{"compound": "fluorinated monoclinic ZrO2(-111), with 18.0 F per nm²", "system": "reaction Zr* + 4 F* + 3 HCOOH(g) → Zr vacancy + ZrF(HCOO)3(g) + 3 HF(g) at a top Zr atom (originally bonded to 6 F; already out on the surface, 6.4 Å from its lattice site), in a rebuilt form of the surface, 1.33 nm² cell", "method": "HSE06-D3(BJ)//r²SCAN+rVV10", "remark": "r2SCAN+rVV10 missed its lab check on which materials etch; the surface has many rebuilt forms, and lower ones may exist; the surface is metastable, as it has a lower form", "overall reaction energy per atom removed [eV]": 3.06}
{"compound": "solid ZrF4", "space_group": "C2/c", "system": "etch reaction ZrF4(s) + 2 CH3CN(g) → ZrF4(CH3CN)2(g)", "method": "ωB97M-V//r²SCAN+rVV10", "remark": "only r2SCAN+rVV10 has a lab check's verdict", "overall reaction energy per atom removed [eV]": 1.34}